DFT results

When Rh6NiCu (C2/m) is calculated with r²SCAN+rVV10, the average DOS within approximately ±0.2 eV of the Fermi level is 1.037 states/eV per atom, the spin polarization P close to the Fermi level is -18.71 % and the largest local magnetic moment (spin contribution) is 0.928 μ_B.
When NbRh₃ (P6₃/mmc) is calculated with hybrid DFT (HSE06), the average DOS within approximately ±0.2 eV of the Fermi level is 0.477 states/eV per atom, the modulus of rigidity (Hill average) is 149.1 GPa, the polycrystalline Young's modulus (Hill) is 381.5 GPa, the elastic tensor component C11 is 492.6 GPa, the elastic tensor component C12 is 179.6 GPa and the elastic tensor component C13 is 173.8 GPa.
We ran hybrid DFT (HSE06) on HgZr₂Mo (P4/mmm) and found that its average DOS within approximately ±0.2 eV of the Fermi level is 0.572 states/eV per atom and its mean Fermi speed is 4.851 10⁵ m/s.
When GaIn₃N₂Sb₂ (Pm) is calculated with rev-vdW-DF2, the average DOS within approximately ±0.2 eV of the Fermi level is 0.304 states/eV per atom.
When BaCrS₂ (P4/nmm) is calculated with DFT (PBEsol), the average DOS within approximately ±0.2 eV of the Fermi level is 0.149 states/eV per atom, the spin polarization P close to the Fermi level is 59.22 %, the largest local magnetic moment (spin contribution) is 3.348 μ_B, the magnetocrystalline anisotropy energy (MAE, easy axis positive) is 0.060 meV/atom, the K_MCA (> 0 for an easy axis) is 0.418 MJ/m³ and the μ_orb of the most magnetic element is -0.021 μ_B.
We ran DFT-LDA on Ba₂Ca₂LiZn (Amm2) (remark: doubtful: it relaxed to a cell whose proportions differ from the given one's by over 8%) and found that its average DOS within approximately ±0.2 eV of the Fermi level is 0.914 states/eV per atom.
When Ta₂MoSe₂Te₄ (P3m1) is calculated with rev-vdW-DF2, the average DOS within approximately ±0.2 eV of the Fermi level is 0.827 states/eV per atom.
We ran DFT (r2SCAN) on B2 PdAl and found that its average DOS within approximately ±0.2 eV of the Fermi level is 0.299 states/eV per atom and its mean Fermi speed is 11.02 10⁵ m/s.